{"compound": "tetragonal La2RuIn8", "space_group": "P4/mmm", "method": "r2SCAN", "volume-normalized absorption cross section of a small nanosphere in water (400–700 nm) [μm²/μm³]": 17, "volume-normalized absorption cross section of a small nanosphere in water (700–1350 nm) [μm²/μm³]": 3.9}
{"compound": "monoclinic Li4FeSi2O7", "space_group": "Cc", "method": "r²SCAN+U", "E_f [eV atom⁻¹]": -2.61}
{"compound": "MnNi2", "space_group": "Cmcm", "method": "r2SCAN", "real part of the dielectric function at 633 nm": -3.2, "ε_2 at 633 nm": 22}
{"compound": "tetragonal Pd9GaSb2", "space_group": "P4/mmm", "method": "r2SCAN", "DOS at E_F with SOC [per eV per atom]": 0.36}